DFT results

We ran r²SCAN+rVV10 with HSE06 band edges on a Cd-for-Pb substitution in B1 PbS (remark: this method missed its lab check) and found that its only stable charge is 0.00 e.

When a Te-for-Se substitution in cubic MgZn₃Se₄ [P4̄3m, cubic] (ordered phase of the alloy) is calculated with HSE06 (remark: a further charge may be stable), the only stable charge is 0.00 e.

When a Zn-for-Cd substitution in cubic Mg₃CdTe₄ [P4̄3m, cubic] (ordered phase of the alloy) is calculated with r²SCAN+rVV10 with HSE06 band edges, the only stable charge is 0.00 e.

When interstitial Na in orthorhombic Sb2Se3 [Pnma] is calculated with r²SCAN+rVV10 with HSE06 band edges (remark: the carriers may be the host's own; a lower state may be missing; a further charge may be stable), the only stable charge is 1 e.

We ran DD-RSH-CAM on Er on Al's site in InAlP2 [P-4m2] and found that its only stable charge is 0.00 e.

When interstitial K in luzonite-type Ga₃AlAs₄ (ordered phase of the alloy) is calculated with HSE06 (remark: the carriers may be the host's own; a lower state may be missing; a further charge may be stable; this method missed its lab check), the only stable charge is 1 e.

We ran DD-RSH-CAM on a Co-for-Zn substitution in cubic Zn₄SeS₃ [P4̄3m, cubic] (ordered phase of the alloy) (remark: this method missed its lab check) and found that its only stable charge is 0.00 e.

We ran DD-RSH-CAM on a Sc-for-Al substitution in tetragonal Al₂SbAs [P4̄m2, tetragonal] (ordered phase of the alloy) and found that its only stable charge is 0.00 e.

We ran DD-RSH-CAM on a Cd-for-Sr substitution in orthorhombic SrBi₂Ta₂O₉ [Cmc2₁, orthorhombic] (remark: a further charge may be stable) and found that its only stable charge is 0.00 e.

We ran DD-RSH-CAM on an Y-for-Al substitution in tetragonal GaAlSb₂ [P4̄m2, tetragonal] (ordered phase of the alloy) and found that its only stable charge is 0.00 e.

When a Se-for-Te substitution in monoclinic As₂Te₃ (4i Wyckoff site, 3 As neighbours, mean distance 2.80 Å) is calculated with HSE06 (remark: a further charge may be stable; this method missed its lab check), the only stable charge is 0.00 e.

When Mg on Zn's site in Zn2SnO4 [P4122] (on the 4a site with 6 O neighbours at a mean 2.13 Å) is calculated with r²SCAN with HSE06 band edges, the only stable charge is 0.00 e.

We ran HSE06 on an Y-for-Ga substitution in cubic Ga₃AlP₄ [P4̄3m, cubic] (ordered phase of the alloy) and found that its only stable charge is 0.00 e.